Q: What does LAK on r²SCAN geometries give for an In atom (bonded to 5 O; 3.19 Å from the defect) at interstitial H (charge -1; as a hydroxyl; nearest metals Zn at 2.5 Å, In at 2.5 Å, In at 2.7 Å, Zn at 2.7 Å and Zn at 2.8 Å) in melt-quenched amorphous InGaZnO4 (quench rate 270 K/ps) (remark: such values missed their lab check, which had only other elements; a learned potential made the glass; the structure isn't a minimum in HSE06; it may ionize in a larger cell; metals trap two of the electrons, and in HSE06 such forms are almost never as stable as charge +1; includes a lasting rearrangement of the glass)?
A: The quadrupole coupling constant C_Q of ¹¹⁵In is 291 MHz.